Calculated properties

According to DFT-r2SCAN, Ba3Pb(SO4)4 in Pm has an average atomic basin volume of barium from Bader analysis of 23.2 Å³, an average atomic basin volume of lead from Bader analysis of 21.1 Å³, an average atomic basin volume of sulfur from Bader analysis of 3.4 Å³ and an average atomic basin volume of oxygen from Bader analysis of 14.8 Å³.